crystal; case; method; remark; shortest Cl(adsorbate)-Mg(surface) bond length [Å]; shortest W(adsorbate)-O(surface) bond length [Å]; largest-magnitude change in W-Cl bond length on adsorption (signed) [Å]
WCl5 adsorbed on bare MgO(100); coverage 0.71 per nm², intact; r²SCAN+rVV10; a bond of the surface opens; 2.57; 1.87; 0.157